Q: What does ωB97M-V//ωB97X-D3(BJ) give for the gas-phase dissociative electron attachment e⁻ + VCl3(NHtBu) → VCl2(NHtBu) + Cl⁻ (remark: not checked against measurements)?
A: The reaction threshold energy from thermochemistry at 0 K is -0.45 eV.

Q: What does B2GP-PLYP-D3(BJ)//ωB97X-D3(BJ) give for the gas-phase dissociative ionization e⁻ + FeCpEt(CO)2 → FeCp(CO)2 + C2H5⁺ + 2 e⁻ (remark: not checked against measurements; spin-contaminated)?
A: The reaction threshold energy from thermochemistry at 0 K is 10.11 eV.

Task: estimate the CCSD(T)//ωB97X-D3(BJ) result for the gas-phase dissociative electron attachment e⁻ + MgCl(NHtBu) → Mg(NHtBu)⁻ + Cl (remark: not checked against measurements).
Answer: reaction threshold energy from thermochemistry at 0 K 3.74 eV

Task: estimate the ωB97M-V//ωB97X-D3(BJ) result for the gas-phase dissociative ionization e⁻ + MnCp(CO)2(NH3) → MnCp(CO)2⁺ + NH3 + 2 e⁻ (remark: not checked against measurements; a ground state's spin is unsure).
Answer: reaction threshold energy from thermochemistry at 0 K 7.54 eV

Q: What does ωB97M-V//ωB97X-D3(BJ) give for the gas-phase dissociative electron attachment e⁻ + MgCp(tBu) → MgCp + tBu⁻ (remark: not checked against measurements)?
A: The reaction threshold energy from thermochemistry at 0 K is 2.33 eV.

Q: What does CCSD(T)//ωB97X-D3(BJ) give for the gas-phase dissociative electron attachment e⁻ + MoCp(NO) → MoCp + NO⁻ (remark: not checked against measurements; some of this molecule's thresholds have a large triples correction; a ground state's spin is unsure)?
A: The reaction threshold energy from thermochemistry at 0 K is 3.56 eV.

Task: estimate the r2SCAN-D4//ωB97X-D3(BJ) result for the gas-phase ion-pair formation e⁻ + Sb(NEtMe)2(OH) → Sb(NEtMe)(OH)⁻ + NEtMe⁺ (rearranged) + e⁻ (remark: not checked against measurements).
Answer: reaction threshold energy from thermochemistry at 0 K 6.53 eV

Task: estimate the B2GP-PLYP-D3(BJ)//ωB97X-D3(BJ) result for dissociative electron attachment to Pd(OH)(hexafluoroacetylacetonate) in the gas phase, giving Pd(OH) + the hexafluoroacetylacetonate anion (hfac: hexafluoroacetylacetonato) (remark: not checked against measurements).
Answer: reaction threshold energy from thermochemistry at 0 K -0.98 eV

Task: estimate the PBE0-D3(BJ)//ωB97X-D3(BJ) result for the gas-phase dissociative ionization e⁻ + Hf(NMe2)3(SMe) → Hf(NMe2)2(SMe) + NMe2⁺ (rearranged) + 2 e⁻ (remark: not checked against measurements).
Answer: reaction threshold energy from thermochemistry at 0 K 9.94 eV

Q: What does PBE0-D3(BJ)//ωB97X-D3(BJ) give for dissociative ionization of gaseous Y(OAc)3 by electron impact to give Y(OAc)2, rearranged OAc⁺ and 2 outgoing electrons (remark: not checked against measurements)?
A: The reaction threshold energy from thermochemistry at 0 K is 13.75 eV.

Q: What does r2SCAN-D4//ωB97X-D3(BJ) give for the gas-phase dissociative electron attachment e⁻ + Hf(OMe)3(OSiMe3) → Hf(OMe)3⁻ + OSiMe3 (remark: not checked against measurements)?
A: The reaction threshold energy from thermochemistry at 0 K is 5.52 eV.

Q: What does PBE0-D3(BJ)//ωB97X-D3(BJ) give for the gas-phase ion-pair formation e⁻ + GeH3(hmds) → GeH3⁻ + hmds⁺ (rearranged) + e⁻ (hmds: bis(trimethylsilyl)amido) (remark: not checked against measurements)?
A: The reaction threshold energy from thermochemistry at 0 K is 7.70 eV.